Calculated properties

- Ga3BP4 [R3m]: GW (G0W0@HSE06) calculated band gap 1.84 eV